{"formula": "Zr6RuSb2", "sg": "P-62m, no. 189", "xc": "r2SCAN", "unscreened Drude plasma energy [eV]": 3.01, "lowest principal unscreened plasma frequency [eV]": 2.01, "ħω of the lowest plasmon [eV]": 17.19, "percentage of solar radiation absorbed by an opaque slab [%]": 44, "daylight transmittance of a 10 nm film [%]": 24, "width of the hyperbolic frequency range [eV]": 0.00}
{"formula": "Fe2Ni2Ir", "sg": "C2/m", "xc": "r2SCAN", "unscreened Drude plasma energy [eV]": 4.55, "lowest principal unscreened plasma frequency [eV]": 4.49, "plasmonic quality factor −ε1/ε2 at 633 nm": 0.28, "percentage of solar radiation absorbed by an opaque slab [%]": 35, "daylight transmittance of a 10 nm film [%]": 16, "width of the hyperbolic frequency range [eV]": 0.00}
{"formula": "Mg2Sn5", "sg": "Pmmn, no. 59", "xc": "r2SCAN", "unscreened Drude plasma energy [eV]": 5.73, "lowest principal unscreened plasma frequency [eV]": 4.15, "ħω of the lowest plasmon [eV]": 13.33, "plasmonic quality factor −ε1/ε2 at 633 nm": 1.0, "percentage of solar radiation absorbed by an opaque slab [%]": 20, "daylight transmittance of a 10 nm film [%]": 13}
{"formula": "Ca3Cu2Zn", "sg": "P4/mmm", "xc": "r2SCAN", "unscreened Drude plasma energy [eV]": 6.03, "ħω of the lowest plasmon [eV]": 11.12, "plasmonic quality factor −ε1/ε2 at 633 nm": 0.86, "percentage of solar radiation absorbed by an opaque slab [%]": 31, "daylight transmittance of a 10 nm film [%]": 52, "width of the hyperbolic frequency range [eV]": 0.00}
{"formula": "Ca2LaAu3", "sg": "P4/mmm", "xc": "r2SCAN", "unscreened Drude plasma energy [eV]": 5.00, "lowest principal unscreened plasma frequency [eV]": 4.44, "ħω of the lowest plasmon [eV]": 10.78, "plasmonic quality factor −ε1/ε2 at 633 nm": 1.3, "percentage of solar radiation absorbed by an opaque slab [%]": 33, "daylight transmittance of a 10 nm film [%]": 56}
{"formula": "BaSr3Al8", "sg": "P3m1, no. 156", "xc": "r2SCAN", "unscreened Drude plasma energy [eV]": 4.16, "lowest principal unscreened plasma frequency [eV]": 3.61, "ħω of the lowest plasmon [eV]": 11.91, "plasmonic quality factor −ε1/ε2 at 633 nm": 0.36, "percentage of solar radiation absorbed by an opaque slab [%]": 35, "daylight transmittance of a 10 nm film [%]": 27}
{"formula": "YMg3Zn", "sg": "P2_1/m, no. 11", "xc": "r2SCAN", "unscreened Drude plasma energy [eV]": 4.29, "lowest principal unscreened plasma frequency [eV]": 3.06, "ħω of the lowest plasmon [eV]": 11.67, "plasmonic quality factor −ε1/ε2 at 633 nm": 0.45, "percentage of solar radiation absorbed by an opaque slab [%]": 32, "daylight transmittance of a 10 nm film [%]": 24}
{"formula": "Sr2AlRhO6", "sg": "Fm-3m, no. 225", "xc": "r2SCAN", "unscreened Drude plasma energy [eV]": 2.13, "ħω of the lowest plasmon [eV]": 1.35, "transparency bandwidth above the plasmon resonance [eV]": 0.16, "percentage of solar radiation absorbed by an opaque slab [%]": 72, "daylight transmittance of a 10 nm film [%]": 81, "mean imaginary part of the interband dielectric function from 800 to 2500 nm": 7.6}
{"formula": "LaRh2Si2", "sg": "P4/nmm", "xc": "r2SCAN", "unscreened Drude plasma energy [eV]": 4.08, "lowest principal unscreened plasma frequency [eV]": 2.06, "ħω of the lowest plasmon [eV]": 16.12, "plasmonic quality factor −ε1/ε2 at 633 nm": 0.16, "percentage of solar radiation absorbed by an opaque slab [%]": 43, "daylight transmittance of a 10 nm film [%]": 36}
{"formula": "NiCu", "sg": "R-3m, no. 166", "xc": "r2SCAN", "unscreened Drude plasma energy [eV]": 5.42, "lowest principal unscreened plasma frequency [eV]": 4.44, "ħω of the lowest plasmon [eV]": 10.91, "plasmonic quality factor −ε1/ε2 at 633 nm": 0.82, "percentage of solar radiation absorbed by an opaque slab [%]": 27, "daylight transmittance of a 10 nm film [%]": 25}
{"formula": "Y2Pt5Cu2Ga", "sg": "P4/mbm", "xc": "r2SCAN", "unscreened Drude plasma energy [eV]": 3.19, "lowest principal unscreened plasma frequency [eV]": 2.28, "ħω of the lowest plasmon [eV]": 13.01, "plasmonic quality factor −ε1/ε2 at 633 nm": 0.08, "percentage of solar radiation absorbed by an opaque slab [%]": 38, "daylight transmittance of a 10 nm film [%]": 20}
{"formula": "Sc2Ni2Zn", "sg": "P4/mbm", "xc": "r2SCAN", "unscreened Drude plasma energy [eV]": 3.99, "lowest principal unscreened plasma frequency [eV]": 3.75, "ħω of the lowest plasmon [eV]": 13.38, "plasmonic quality factor −ε1/ε2 at 633 nm": 0.50, "percentage of solar radiation absorbed by an opaque slab [%]": 35, "daylight transmittance of a 10 nm film [%]": 27}